5-fold site on the FeF₃(011̄2) surface, reaction Fe* + 3 F* + Al(CH3)3(g) → Fe vacancy + FeF2(CH3)(g) + AlF(CH3)2(g) at a top Fe atom (originally bonded to 5 F), surface unit cell of 1.33 nm² by HSE06-D3(BJ)//r2SCAN+rVV10 (remark: r2SCAN+rVV10 missed its lab check on which materials etch) → overall reaction energy per atom removed 3.48 eV
fluorinated bixbyite Y2O3(111), with 3.1 F per nm², reaction Y* + 3 F* + 2 CO(g) → Y vacancy + YF3(CO)2(g) at a top Y atom (originally bonded to 3 O and 3 F), 1.94 nm² cell by r2SCAN+rVV10 (remark: not checked against measurements) → overall reaction energy per atom removed 7.73 eV
Co(0001) with an adatom, reaction Co* + 2 HCOOH(g) → Co(HCOO)2(g) + H2(g) at the added Co atom (originally bonded to 3 Co), 1.31 nm² cell by RPBE//r2SCAN+rVV10 (remark: not checked against measurements; its electronic state is in doubt) → overall reaction energy per atom removed 0.79 eV
F-covered monoclinic ZrO₂(1̄11), 18.0 F atoms/nm², reaction Zr* + 4 F* + 4 SiH4(g) → Zr vacancy + ZrH4(g) + 4 SiH3F(g) at a top Zr atom (originally bonded to 6 F; already out on the surface, 6.4 Å from its lattice site), after surface restructuring, in a cell of 1.33 nm² by rev-vdW-DF2//r2SCAN+rVV10 (remark: r2SCAN+rVV10 missed its lab check on which materials etch; the surface has many rebuilt forms, and lower ones may exist; the surface is metastable, as it has a lower form) → overall reaction energy per atom removed 7.17 eV
(1̄11)-oriented β-ZrF₄ surface, reaction Zr* + 4 F* + 2 Ga(NMe2)3(g) → Zr vacancy + ZrF2(NMe2)2(g) + 2 GaF(NMe2)2(g) at a top Zr atom (originally bonded to 6 F), surface unit cell of 1.80 nm² by RPBE//r2SCAN+rVV10 (remark: r2SCAN+rVV10 missed its lab check on which materials etch) → overall reaction energy per atom removed 1.18 eV
crystalline ScF₃ (space group Pm-3m), etch reaction ScF3(s) + 3 H2O(g) → Sc(OH)3(g) + 3 HF(g) by r2SCAN+rVV10 → overall reaction energy per atom removed 5.67 eV
(110) surface of ZnF₂ with one extra ZnF₂ unit, reaction Zn* + 2 F* + HCOOH(g) → ZnF(HCOO)(g) + HF(g) at the added Zn atom (originally bonded to 5 F), surface unit cell of 1.65 nm² by rev-vdW-DF2//r2SCAN+rVV10 (remark: r2SCAN+rVV10 missed its lab check on which materials etch) → overall reaction energy per atom removed 1.69 eV
sixfold-coordinated site on the α-AlF₃ (011̄2) surface, reaction Al* + 3 F* + Sn(acac)2(g) → Al vacancy + AlF2(acac)(g) + SnF(acac)(g) at a top Al atom (originally bonded to 6 F), surface unit cell of 1.92 nm² by rev-vdW-DF2//r2SCAN+rVV10 (remark: r2SCAN+rVV10 missed its lab check on which materials etch) → overall reaction energy per atom removed 3.51 eV
crystalline MgCl₂ (space group R-3m), etch reaction MgCl2(s) + CH3COOH(g) → MgCl(CH3COO)(g) + HCl(g) by r2SCAN+rVV10 → overall reaction energy per atom removed 2.43 eV
fluorinated rutile SnO₂(110) (9.3 F/nm²), reaction Sn* + 4 F* + 2 NH3(g) → Sn vacancy + SnF4(NH3)2(g) at a top Sn atom (originally bonded to 5 O and 1 F), surface unit cell of 1.29 nm² by HSE06-D3(BJ)//r2SCAN+rVV10 (remark: not checked against measurements; sensitive to the slab's thickness) → overall reaction energy per atom removed 3.39 eV
α-PdCl₂ (110), reaction Pd* + 2 Cl* + CF3COOH(g) → Pd vacancy + PdCl(CF3COO)(g) + HCl(g) at a top Pd atom (originally bonded to 4 Cl), surface unit cell of 1.55 nm² by HSE06-D3(BJ)//r2SCAN+rVV10 (remark: r2SCAN+rVV10 missed its lab check on which materials etch) → overall reaction energy per atom removed 5.81 eV
crystalline LaCl₃ (space group P63/m), etch reaction LaCl3(s) + PEt3(g) → LaCl3(PEt3)(g) by RPBE//r2SCAN+rVV10 (remark: only r2SCAN+rVV10 has a lab check's verdict) → overall reaction energy per atom removed 0.65 eV
amorphous HfOF₂ (a-HfOF₂), reaction Hf* + 4 F* + 4 SiBr4(g) → Hf vacancy + HfBr4(g) + 4 SiFBr3(g) at a top Hf atom (originally bonded to 6 F), surface unit cell of 1.39 nm² by HSE06-D3(BJ)//r2SCAN+rVV10 (remark: r2SCAN+rVV10 missed its lab check on which materials etch; one site of one small amorphous model) → overall reaction energy per atom removed 1.34 eV
InF3(01-12), reaction In* + 3 F* + Hacnac(g) → In vacancy + InF2(acnac)(g) + HF(g) (acnac = 4-iminopent-2-en-2-olate) at a top In atom (originally bonded to 6 F), 1.17 nm² cell by rev-vdW-DF2//r2SCAN+rVV10 (remark: r2SCAN+rVV10 missed its lab check on which materials etch) → overall reaction energy per atom removed 3.48 eV
adsorbate-free β-Ga₂O₃(010), reaction Ga* + 3 iPrOH(g) → Ga vacancy holding 3 H + Ga(OiPr)3(g) at a top Ga atom (originally bonded to 3 O), surface unit cell of 1.37 nm² by RPBE//r2SCAN+rVV10 (remark: r2SCAN+rVV10 missed its lab check on which materials etch; the surface is metastable, as it has a lower form) → overall reaction energy per atom removed -1.87 eV
crystalline MgO (space group Fm-3m), etch reaction MgO(s) + 2 CH3SH(g) → Mg(SCH3)2(g) + H2O(g) by ωB97M-V//r2SCAN+rVV10 (remark: only r2SCAN+rVV10 has a lab check's verdict) → overall reaction energy per atom removed 3.30 eV
CdF₂ surface with (111) orientation, reaction Cd* + 2 F* + 2 SiBr4(g) → Cd vacancy + CdBr2(g) + 2 SiFBr3(g) at a top Cd atom (originally bonded to 7 F), surface unit cell of 1.50 nm² by ωB97M-V//r2SCAN+rVV10 (remark: r2SCAN+rVV10 missed its lab check on which materials etch) → overall reaction energy per atom removed 1.42 eV
amorphous GaF3, reaction Ga* + 3 F* + 3 HCOOH(g) → Ga vacancy + Ga(HCOO)3(g) + 3 HF(g) at a top Ga atom (originally bonded to 5 F), 1.39 nm² cell by ωB97M-V//r2SCAN+rVV10 (remark: r2SCAN+rVV10 missed its lab check on which materials etch; one site of one small amorphous model) → overall reaction energy per atom removed 2.33 eV
BaF₂ surface with (111) orientation, reaction Ba* + 2 F* + 2 NH3(g) → Ba vacancy + BaF2(NH3)2(g) at a top Ba atom (originally bonded to 7 F), surface unit cell of 1.48 nm² by ωB97M-V//r2SCAN+rVV10 (remark: not checked against measurements) → overall reaction energy per atom removed 4.83 eV
SrF₂ surface with (111) orientation, reaction Sr* + 2 F* + iPrOH(g) → Sr vacancy + SrF(OiPr)(g) + HF(g) at a top Sr atom (originally bonded to 7 F), surface unit cell of 1.29 nm² by r2SCAN+rVV10 (remark: this method missed its lab check on which materials etch) → overall reaction energy per atom removed 7.50 eV
bulk CuCl2 (space group C2/m), etch reaction CuCl2(s) + 2 CH3SH(g) → Cu(SCH3)2(g) + 2 HCl(g) by RPBE//r2SCAN+rVV10 (remark: only r2SCAN+rVV10 has a lab check's verdict) → overall reaction energy per atom removed 0.51 eV
bulk CuCl (space group F-43m), etch reaction CuCl(s) + Htfac(g) → Cu(tfac)(g) + HCl(g) (tfac = trifluoroacetylacetonate) by HSE06-D3(BJ)//r2SCAN+rVV10 (remark: only r2SCAN+rVV10 has a lab check's verdict) → overall reaction energy per atom removed 2.80 eV
W(110) with an adatom, reaction W* + 5 CO(g) → W(CO)5(g) at the added W atom (originally bonded to 4 W), 1.77 nm² cell by RPBE//r2SCAN+rVV10 (remark: not checked against measurements) → overall reaction energy per atom removed -3.57 eV
amorphous ZrF4, reaction Zr* + 4 F* + 4 CH4(g) → Zr vacancy + Zr(CH3)4(g) + 4 HF(g) at a top Zr atom (originally bonded to 6 F), 1.39 nm² cell by rev-vdW-DF2//r2SCAN+rVV10 (remark: r2SCAN+rVV10 missed its lab check on which materials etch; one site of one small amorphous model) → overall reaction energy per atom removed 12.21 eV
LiF surface with (100) orientation, reaction Li* + F* + CF3COOH(g) → Li vacancy + Li(CF3COO)(g) + HF(g) at a top Li atom (originally bonded to 5 F), surface unit cell of 1.18 nm² by rev-vdW-DF2//r2SCAN+rVV10 (remark: r2SCAN+rVV10 missed its lab check on which materials etch) → overall reaction energy per atom removed 3.22 eV
MgF₂ surface with (110) orientation, reaction Mg* + 2 F* + 2 CH3CN(g) → Mg vacancy + MgF2(CH3CN)2(g) at a top Mg atom (originally bonded to 5 F), surface unit cell of 1.58 nm² by r2SCAN+rVV10 (remark: not checked against measurements) → overall reaction energy per atom removed 4.38 eV
crystalline MnCl₂ (space group R-3m), etch reaction MnCl2(s) + 2 CH3COOH(g) → Mn(CH3COO)2(g) + 2 HCl(g) by r2SCAN+rVV10 → overall reaction energy per atom removed 2.61 eV
elemental Ni in bulk form (space group Fm-3m), etch reaction Ni(s) + 4 PF3(g) → Ni(PF3)4(g) by r2SCAN+rVV10 → overall reaction energy per atom removed -2.67 eV
bulk YF3 (space group Pnma), etch reaction YF3(s) + CO(g) → YF3(CO)(g) by HSE06-D3(BJ)//r2SCAN+rVV10 (remark: only r2SCAN+rVV10 has a lab check's verdict) → overall reaction energy per atom removed 3.98 eV
(111)-oriented β-PbF₂ surface, reaction Pb* + 2 F* + H(Me2amd)(g) → Pb vacancy + PbF(Me2amd)(g) + HF(g) (Me2amd = N,N'-dimethylacetamidinate) at a top Pb atom (originally bonded to 7 F), surface unit cell of 1.35 nm² by r2SCAN+rVV10 (remark: this method missed its lab check on which materials etch; may include a rearrangement of the surface; the vacancy's form may be peculiar to r2SCAN+rVV10) → overall reaction energy per atom removed 2.90 eV
fluorinated α-Al2O3(0001), with 10.2 F per nm², reaction Al* + 3 F* + N2H4(g) → Al vacancy + AlF3(N2H4)(g) at a top Al atom (originally bonded to 3 F and 3 O), in a rebuilt form of the surface, 1.37 nm² cell by HSE06-D3(BJ)//r2SCAN+rVV10 (remark: not checked against measurements; the surface has many rebuilt forms, and lower ones may exist) → overall reaction energy per atom removed 2.75 eV
crystalline Sc₂O₃ (space group Ia-3), etch reaction 1/2 Sc2O3(s) + 3 CF3COOH(g) → Sc(CF3COO)3(g) + 1.5 H2O(g) by RPBE//r2SCAN+rVV10 (remark: only r2SCAN+rVV10 has a lab check's verdict) → overall reaction energy per atom removed 0.16 eV